Task: estimate the r2SCAN+rVV10 result for the reaction B-O-H* + GaMe3 → B-O-GaMe2* + CH4 (next cycle's ligand exchange; following O-H* + BCl3 → O-BCl2* + HCl and then O-BCl2* + H2O → O-BCl(OH)* + HCl and then O-BCl(OH)* + H2O → O-B(OH)2* + HCl; the grafted B is bonded to one O of the surface) on α-cristobalite SiO2(101) at a hydroxyl coverage of 4.9 nm⁻² (one OH per silanol Si) (1.63 nm² cell).
Answer: E_HOMO − E_vac of the slab after the reaction step with any gaseous product removed -6.80 eV, lowest unoccupied orbital energy of the slab on the vacuum scale after the step, once any gaseous product has left -1.22 eV and outward dipole of the supercell after the reaction and removal of any gaseous by-product, minus that of the pre-reaction surface 0.26 e Å

Task: estimate the r²SCAN result for ML GeS (structure type: SnS) (at +4% biaxial strain, in a form that is relaxed from a start with the two planes slid opposite ways, and the metals close together between the chalcogens, on the polar form's lattice) (remark: not checked against measurements).
Answer: total energy with respect to the polar structure 28.89 meV per 4-atom cell